ScTa<sub>2</sub>O<sub>6</sub> (P321); r²SCAN; largest atomic magnetic moment 0.21 μB; volume magnetization μ<sub>0M</sub> 0.11 T; unsigned degree of spin polarisation at E<sub>F</sub> 62 %; E(lowest non-FM order) − E(FM) 5 meV per magnetic atom
Zn<sub>4</sub>Ni<sub>5</sub>Te<sub>3</sub>O<sub>18</sub> (C2/c); r2SCAN+U (remark: the magnetic order is undecided); largest atomic magnetic moment 1.70 μB; volume magnetization μ<sub>0M</sub> 0.00 T; E(lowest non-FM order) − E(FM) -4 meV per magnetic atom